Calculated properties

Crystal; Space group; System; Functional; Remark; Result
Ni2(SO4)3 (nickel(III) sulfate); R-3; -; r2SCAN+U; without scattering by spins; "lattice thermal conductivity along a at 300 K by the Boltzmann equation in r2SCAN+U 2.38 W/(m K); lattice thermal conductivity along b at 300 K by the Boltzmann equation in r2SCAN+U 2.38 W/(m K); lattice thermal conductivity along c at 300 K by the Boltzmann equation in r2SCAN+U 2.08 W/(m K); lattice thermal conductivity in its best direction at 300 K by the Boltzmann equation in r2SCAN+U 2.38 W/(m K); mean lattice thermal conductivity with one isotope of each element at 300 K by the Boltzmann equation in r2SCAN+U 2.29 W/(m K)"
Al2BiKO12Ti2Y2; P1; -; MS2; -; net moment 0.00 μB per atom
InBP2; I-42d; temperature: 300, bands: hse06, carriers: holes, doping: 19; strained cells' stresses (r2SCAN+rVV10); -; longitudinal modulus, as AMSET was given it 200 GPa
AcAlS3; Pnma; -; r2SCAN meta-GGA; -; "reflectance at 58.4 nm by TDDFT 14.5 %; reflectance at 30.4 nm by TDDFT 0.46 %; depth of absorption at 58.4 nm by TDDFT 9.4 nm; depth of absorption at 30.4 nm by TDDFT 127.9 nm"